Calculated properties

rev-vdW-DF2 run on substitutional Ru replacing one Ti atom at a depth of 2.2 Å beneath the TiN(100) surface finished: height of Ru above the clean surface's top atoms = -2.04 Å, displacement of Ru from the lattice site = 0.16 Å, distance from Ru to the nearest N = 2.13 Å, distance from Ru to the nearest Ti = 2.82 Å, Bader charge of Ru = 0.81 e, largest displacement of a host atom = 0.20 Å